Simulation summary

According to MACE-MPA-0+D3(BJ) (machine-learned potential), HgZn5S6 [P3m1] has a formation energy of -0.74 eV/atom.
At the SevenNet-l3i5+D3(BJ) (machine-learned potential) level, NaLaSn2O6 [I-42m] shows a formation energy of -2.20 eV/atom.
At the PBE+U level, EuAlO2Br [C2/m] shows a formation energy of -3.07 eV/atom.
At the SevenNet-0 (machine-learned potential) level, Cr3PtSeTe3 [P3m1] shows a formation energy of -0.22 eV/atom.